Calculated properties

Formula; Case; Method; Nearest-neighbour distance from the molecule's Hf to inhibitor F [Å]; z-position of the precursor Hf relative to the top heavy atom of the undisturbed layer [Å]; net Bader charge on the adsorbed molecule [e]
bare Cu(111); "HfCl4 adsorbed on a full inhibitor layer of hexafluoroacetylacetone (enol) (bound by Hhfac → C5HO2F6* + ½ H2; 2.7 per nm²), 1.48 nm² cell"; r²SCAN+rVV10; 3.23; 1.9; 0.03